Calculated properties

## InGaBP$_3$ in P3m1
PW91 results
theoretical energy band gap: 0.26 eV

## GeSe, freestanding sheet
revPBE results
theoretical energy band gap: 1.16 eV

## Sn$_2$GeSe$_6$ in C2/m
HSE06@PBE results
theoretical energy band gap: 0.81 eV

## B27 TiSi, (010) surface, film 5.4 angstroms in thickness
PBEsol results
theoretical energy band gap: 0.00 eV
expt.: bulk TiSi (Pnma): band gap = 0 eV (metallic, no gap)